Computed values

antiperovskite CSnY₃
functional: LDA
calculated band gap: 0.00 eV

trigonal ordered MoS₁.₂₅Se₀.₇₅ (P3m1)
functional: LDA
calculated band gap: 0.44 eV